Computed values

r²SCAN predicts that ThReO4(PO4) (space group I-4m2) has a net magnetization of 0.00 Bohr magnetons per atom.

r2SCAN+rVV10 gives Cs2PdI2Br2 (space group Cmmm) a mass density of 4.28 g/cm^3, an energy above the lowest-energy combination of other phases of 52 meV atom⁻¹ and a cohesive energy (E_coh) of 2.94 eV per atom.

r²SCAN predicts that KMg2GaF6 (space group R3m) has a formation enthalpy of -3.23 eV per atom.

GGA-PBE gives MnCo2B (space group Fm-3m) a net magnetization of 1.00 Bohr magnetons per atom.

r2SCAN+U gives K2CoVO4(OH) (space group Ama2) a formation enthalpy of -1.94 eV per atom.

r²SCAN predicts that UTiO4 (space group C2/c) has a volume per atom of 12.2 Å³/atom.

r2SCAN+U predicts that CrO2 (space group R-3m) has a net magnetization of 0.67 Bohr magnetons per atom. Measurements on CrO2 (rutile, P42/mnm) find a saturation moment per atom of 0.67 μB (0 K).

r²SCAN gives RbTlH2 (space group Cmcm) a mass density of 4.97 g/cm^3, an energy above the lowest-energy combination of other phases of 49 meV atom⁻¹, a cohesive energy (E_coh) of 1.96 eV per atom and a density of states at the Fermi energy of 0.01 per eV per atom.